## SrCd2 (space group P63/mmc)
PBEsol results
logarithmic average phonon frequency ω_log: 9.3 meV
London magnetic penetration depth of the defect-free crystal: 58 nm
intrinsic coherence length ξ0: 3466 nm
product λ⟨ω²⟩ of EPC constant and mean square phonon frequency: 41 meV²

## NaZr2Se3 (space group P-6m2)
PBEsol results
logarithmic average phonon frequency ω_log: 15.3 meV
London magnetic penetration depth of the defect-free crystal: 102 nm
intrinsic coherence length ξ0: 260 nm
product λ⟨ω²⟩ of EPC constant and mean square phonon frequency: 159 meV²

## LiSc2Ru (space group Fm-3m)
PBEsol results
logarithmic average phonon frequency ω_log: 18.0 meV
London magnetic penetration depth of the defect-free crystal: 53 nm
intrinsic coherence length ξ0: 3515 nm
product λ⟨ω²⟩ of EPC constant and mean square phonon frequency: 212 meV²

## Ra3Pt2 (space group R-3m)
PBEsol results
logarithmic average phonon frequency ω_log: 5.1 meV
product λ⟨ω²⟩ of EPC constant and mean square phonon frequency: 7 meV²

## MoReAl2Ge2 (space group P4mm)
PBEsol results
logarithmic average phonon frequency ω_log: 20.3 meV
product λ⟨ω²⟩ of EPC constant and mean square phonon frequency: 125 meV²

## CaRh2Sn (space group Fm-3m)
PBEsol results
logarithmic average phonon frequency ω_log: 13.7 meV
product λ⟨ω²⟩ of EPC constant and mean square phonon frequency: 26 meV²

## ZrTc2Sn (space group Fm-3m)
PBEsol results
logarithmic average phonon frequency ω_log: 14.7 meV
London magnetic penetration depth of the defect-free crystal: 50 nm
intrinsic coherence length ξ0: 163 nm
spread of SC gap Δ(k) over the FS: 63 %
product λ⟨ω²⟩ of EPC constant and mean square phonon frequency: 158 meV²

## Ba2RhH4 (space group I4/mmm)
PBEsol results
logarithmic average phonon frequency ω_log: 17.2 meV
product λ⟨ω²⟩ of EPC constant and mean square phonon frequency: 1079 meV²

## LaRu2P2 (space group I4/mmm)
PBEsol results
logarithmic average phonon frequency ω_log: 12.4 meV
London magnetic penetration depth of the defect-free crystal: 57 nm
intrinsic coherence length ξ0: 144 nm
spread of SC gap Δ(k) over the FS: 120 %
product λ⟨ω²⟩ of EPC constant and mean square phonon frequency: 281 meV²

## BaIr2As2 (space group I4/mmm)
PBEsol results
logarithmic average phonon frequency ω_log: 10.9 meV
London magnetic penetration depth of the defect-free crystal: 61 nm
intrinsic coherence length ξ0: 172 nm
spread of SC gap Δ(k) over the FS: 48 %
product λ⟨ω²⟩ of EPC constant and mean square phonon frequency: 130 meV²

## SrRu2B2 (space group I4/mmm)
PBEsol results
logarithmic average phonon frequency ω_log: 21.1 meV
London magnetic penetration depth of the defect-free crystal: 92 nm
intrinsic coherence length ξ0: 2060 nm
product λ⟨ω²⟩ of EPC constant and mean square phonon frequency: 349 meV²

## LiZnGa (space group P-6m2)
PBEsol results
logarithmic average phonon frequency ω_log: 10.7 meV
London magnetic penetration depth of the defect-free crystal: 35 nm
intrinsic coherence length ξ0: 1079 nm
spread of SC gap Δ(k) over the FS: 80 %
product λ⟨ω²⟩ of EPC constant and mean square phonon frequency: 151 meV²

## NaCaPdH6 (space group F-43m)
PBEsol results
logarithmic average phonon frequency ω_log: 69.1 meV
London magnetic penetration depth of the defect-free crystal: 72 nm
intrinsic coherence length ξ0: 134 nm
spread of SC gap Δ(k) over the FS: 12 %
product λ⟨ω²⟩ of EPC constant and mean square phonon frequency: 6141 meV²

## Mg4Hg3Pb (space group Im-3m)
PBEsol results
logarithmic average phonon frequency ω_log: 6.6 meV
London magnetic penetration depth of the defect-free crystal: 30 nm
intrinsic coherence length ξ0: 812 nm
spread of SC gap Δ(k) over the FS: 25 %
product λ⟨ω²⟩ of EPC constant and mean square phonon frequency: 75 meV²

## LiPbSn2 (space group P4/mmm)
PBEsol results
logarithmic average phonon frequency ω_log: 7.4 meV
London magnetic penetration depth of the defect-free crystal: 35 nm
intrinsic coherence length ξ0: 274 nm
spread of SC gap Δ(k) over the FS: 39 %
product λ⟨ω²⟩ of EPC constant and mean square phonon frequency: 79 meV²

## BaSrGa2 (space group Amm2)
PBEsol results
logarithmic average phonon frequency ω_log: 7.3 meV
London magnetic penetration depth of the defect-free crystal: 111 nm
intrinsic coherence length ξ0: 25 nm
spread of SC gap Δ(k) over the FS: 30 %
product λ⟨ω²⟩ of EPC constant and mean square phonon frequency: 91 meV²

## C15 LaRh2
PBEsol results
logarithmic average phonon frequency ω_log: 12.5 meV
product λ⟨ω²⟩ of EPC constant and mean square phonon frequency: 62 meV²

## Sr2ZnSi3 (space group Imm2)
PBEsol results
logarithmic average phonon frequency ω_log: 16.9 meV
London magnetic penetration depth of the defect-free crystal: 67 nm
intrinsic coherence length ξ0: 608 nm
spread of SC gap Δ(k) over the FS: 76 %
product λ⟨ω²⟩ of EPC constant and mean square phonon frequency: 228 meV²

## PdAlO2 (space group R-3m)
PBEsol results
logarithmic average phonon frequency ω_log: 25.5 meV
product λ⟨ω²⟩ of EPC constant and mean square phonon frequency: 102 meV²

## ThBiSb (space group P4/nmm)
PBEsol results
logarithmic average phonon frequency ω_log: 9.7 meV
product λ⟨ω²⟩ of EPC constant and mean square phonon frequency: 33 meV²

## LaPt (space group Cmcm)
PBEsol results
logarithmic average phonon frequency ω_log: 8.6 meV
London magnetic penetration depth of the defect-free crystal: 43 nm
intrinsic coherence length ξ0: 4181 nm
product λ⟨ω²⟩ of EPC constant and mean square phonon frequency: 41 meV²

## B2 LiHg
PBEsol results
logarithmic average phonon frequency ω_log: 8.0 meV
London magnetic penetration depth of the defect-free crystal: 29 nm
intrinsic coherence length ξ0: 1214 nm
product λ⟨ω²⟩ of EPC constant and mean square phonon frequency: 152 meV²

## Ir4GaGe3 (space group Pm)
PBEsol results
logarithmic average phonon frequency ω_log: 10.3 meV
London magnetic penetration depth of the defect-free crystal: 49 nm
intrinsic coherence length ξ0: 325 nm
spread of SC gap Δ(k) over the FS: 61 %
product λ⟨ω²⟩ of EPC constant and mean square phonon frequency: 117 meV²

## hexagonal Laves phase Mg2Ir3Si
PBEsol results
logarithmic average phonon frequency ω_log: 8.8 meV
London magnetic penetration depth of the defect-free crystal: 76 nm
intrinsic coherence length ξ0: 22 nm
spread of SC gap Δ(k) over the FS: 67 %
product λ⟨ω²⟩ of EPC constant and mean square phonon frequency: 203 meV²

## NaCaPt2P2 (space group Imm2)
PBEsol results
logarithmic average phonon frequency ω_log: 12.6 meV
London magnetic penetration depth of the defect-free crystal: 66 nm
intrinsic coherence length ξ0: 72 nm
spread of SC gap Δ(k) over the FS: 25 %
product λ⟨ω²⟩ of EPC constant and mean square phonon frequency: 268 meV²

## LiCaAl4 (space group R-3m)
PBEsol results
logarithmic average phonon frequency ω_log: 21.5 meV
London magnetic penetration depth of the defect-free crystal: 46 nm
intrinsic coherence length ξ0: 263 nm
spread of SC gap Δ(k) over the FS: 24 %
product λ⟨ω²⟩ of EPC constant and mean square phonon frequency: 319 meV²

## Hf2BeZnB (space group Amm2)
PBEsol results
logarithmic average phonon frequency ω_log: 21.0 meV
product λ⟨ω²⟩ of EPC constant and mean square phonon frequency: 362 meV²

## ScZrMoAl3 (space group R-3m)
PBEsol results
logarithmic average phonon frequency ω_log: 19.1 meV
London magnetic penetration depth of the defect-free crystal: 81 nm
intrinsic coherence length ξ0: 2484 nm
product λ⟨ω²⟩ of EPC constant and mean square phonon frequency: 169 meV²

## Ti2NbB2 (space group P4/mbm)
PBEsol results
logarithmic average phonon frequency ω_log: 29.6 meV
London magnetic penetration depth of the defect-free crystal: 53 nm
intrinsic coherence length ξ0: 90 nm
spread of SC gap Δ(k) over the FS: 42 %
product λ⟨ω²⟩ of EPC constant and mean square phonon frequency: 718 meV²

## NaAgPb5 (space group P4/mmm)
PBEsol results
logarithmic average phonon frequency ω_log: 5.4 meV
London magnetic penetration depth of the defect-free crystal: 49 nm
intrinsic coherence length ξ0: 1032 nm
product λ⟨ω²⟩ of EPC constant and mean square phonon frequency: 27 meV²

## OsBe2 (space group Fd-3m)
PBEsol results
logarithmic average phonon frequency ω_log: 20.0 meV
London magnetic penetration depth of the defect-free crystal: 36 nm
intrinsic coherence length ξ0: 291 nm
spread of SC gap Δ(k) over the FS: 59 %
product λ⟨ω²⟩ of EPC constant and mean square phonon frequency: 469 meV²

## Mg3Pt2Be3 (space group R-3m)
PBEsol results
logarithmic average phonon frequency ω_log: 12.8 meV
London magnetic penetration depth of the defect-free crystal: 51 nm
intrinsic coherence length ξ0: 95 nm
spread of SC gap Δ(k) over the FS: 55 %
product λ⟨ω²⟩ of EPC constant and mean square phonon frequency: 487 meV²